Simulation summary

The (0001) surface of α-quartz SiO2 [P3221] (9.2 Å film) was studied in HSE06@PBE, where its theoretical E_gap equals 5.50 eV. Experiment gives bulk SiO2 (α-quartz, P3121) a band gap of 8.9 eV.